* isolated cobalt adatom on an unsupported 2H-MoTe2 monolayer: r2SCAN+rVV10 (remark: the same atoms are lower as another defect; not checked against measurements) binding energy of the free neutral atom to the sheet (positive if bound) 2.03 eV
* clean Si(001)-2×1, band of the Si-H stretch of SiH bonded to three Si (one mode per cell) at the reacting site after the step SiH4(g) → SiH3* + H* (at the two atoms of one dimer (bare Si and bare Si)), 2.4 nm² cell: r2SCAN+rVV10 (remark: the product may have lower forms) harmonic frequency ω 2158 cm⁻¹, anharmonic wavenumber estimated from a Morse potential 2078 cm⁻¹, harmonic wavenumber after deuteration (H → D) 1553 cm⁻¹
* Mg at the Al Σ11 (113) symmetric tilt GB with [1-10] tilt axis (fcc), replacing Al at the most compressed boundary site, coverage of one solute atom per 0.93 nm²: DFT (r2SCAN) (remark: this method missed its lab check) impurity segregation energy with respect to the substitutional position in bulk Al (negative = attractive) 0.01 eV
* alpha-cristobalite SiO2 (101) surface, single silanol coverage 4.9 /nm², reaction O-W(NtBu)2(NMe2)* + H2O → O-W(NtBu)2(OH)* + HNMe2 (co-reactant's ligand exchange; following O-H* + W(NtBu)2(NMe2)2 → O-W(NtBu)2(NMe2)* + HNMe2; the grafted W is bonded to one O of the surface), slab model with a 1.63 nm² lateral cell: HSE06-D3(BJ)//r2SCAN+rVV10 (remark: r2SCAN+rVV10 missed its lab check on barriers) activation energy with respect to the adsorbed reactant 0.67 eV, transition state energy with respect to the isolated reactants -0.06 eV, reverse reaction barrier relative to the adsorbed product state 0.64 eV, effective energy barrier including the desorption step (largest climb from any state to any later state) 0.91 eV
* freestanding (110)-oriented tetragonal ZrO2 (P42/nmc) thin film with a thickness of 6 cation layers, indices for (a, b, c) = (3.6, 3.6, 5.2) Å, 2 H2O(ads) per 26 Å² on each side: HSE06 on r2SCAN+rVV10 geometries (remark: not checked against measurements) energy with respect to the bulk monoclinic (P21/c) phase and isolated H2O at 0 K 63.1 meV per cation, relative energy of the parent bulk polymorph, referenced to bulk monoclinic P21/c 95.3 meV per cation
* H2O adsorbed on GaN(0001), with NH2 on three in four of the top Ga atoms and NH3 on the rest, coverage 0.95 per nm², intact: RPBE-D3//r2SCAN+rVV10 (remark: not checked against measurements; the slab has an unscreened polarization field) ΔE_ads (negative means binding) -0.31 eV
* the gas-phase dissociative ionization e⁻ + BMe2(OMe) → BMe2⁺ + OCH3 + 2 e⁻: ωB97M-V//ωB97X-D3(BJ) (remark: not checked against measurements) minimum energy thermochemically required for the reaction at 0 K 11.72 eV
* AlN(10-10), with one NH2 on each top Al and one H on each top N, band of the symmetric N-H stretch of weakly hydrogen-bonded NH2 bonded to Al (4 modes per cell) at the reacting site before the step N-H* + Hf(NMe2)4 → N-Hf(NMe2)3* + HNMe2, 0.9 nm² cell: DFT-PBEsol (remark: not checked against measurements; rough, from few k-points) per-cell infrared absorption intensity summed over x and y in the surface plane 820 km/mol
* FSG dielectric (SiOF) with [F] = 7 at.% (Si36F8O68), reaction Si-O + H2 → Si-H + H-O of one molecule with one Si-O bond, at one typical 1.62 Å bond of the attacked SiO4 unit, leaving O shared by 2 Si with a bond angle of 142°, molecule adjacent prior to reaction: r2SCAN+rVV10 (remark: the glass is a bond-switching model) Si–O distance for the scissile bond (attacked to departing atom) 1.62 Å, Si(attacked)–H(attacking, from the molecule) distance 5.98 Å, d(H_attacking–H_transferred) 0.75 Å, interatomic distance between the departing O and the migrating H 6.48 Å
* gaseous MoCl4(OH), name: tetrachloro(hydroxo)molybdenum: B2GP-PLYP-D3(BJ)//ωB97X-D3(BJ) (remark: not checked against measurements) ionization energy without geometry relaxation 8.84 eV, first adiabatic ionization energy 8.69 eV, vertical electron affinity EA_v 3.47 eV, electron affinity (adiabatic) 3.83 eV, VDE of the anion 4.01 eV
* Cl-terminated m-HfO2(-111) (9.2 Cl nm⁻²), reaction Hf(NMe2)2* + Cl* + HNMe2(g) → Hf(NMe2)3* + HCl(g) at a top Hf atom (originally bonded to 4 O and 3 Cl), periodic surface cell, 1.31 nm² in area: ωB97M-V//r2SCAN+rVV10 (remark: not checked against measurements; includes the strain of a crowded layer; may include a rearrangement of the surface) ΔE of ligand uptake 1.49 eV
* Si0.5Ge0.5(100)-(2×1), one Cl per dimer atom, with 0.8 Cl per nm² then replaced by F, periodic surface cell, 1.23 nm² in area: r2SCAN+rVV10 (remark: one random arrangement of the alloy) avg. Bader partial charge prior to modification, surface Si binding 1 added F 0.94 e, mean Bader charge of surface Si bonded to 1 added F, after modification 1.09 e, mean interatomic distance prior to modification along the retained back-bonds to Ge and Si neighbours, for surface Si later bound to 1 newly introduced F 2.398 Å, avg. length of intact Si–Ge/Si–Si back bonds, after modification, surface Si with 1 added F 2.398 Å